Computed values

- antimony incorporated at one Si lattice site 5.1 Å beneath the PtSi(011) surface (Si-terminated), lattice parameters b < a < c: rev-vdW-DF2 vertical offset of Sb above the highest atoms of the clean substrate -5.05 Å, Δr(Sb) relative to the lattice site 0.07 Å, nearest Sb–Pt separation 2.62 Å, nearest Sb–Si separation 3.04 Å, q$_{Bader}$(Sb) 0.75 e, largest host-lattice atomic displacement u$_{max}$ 0.27 Å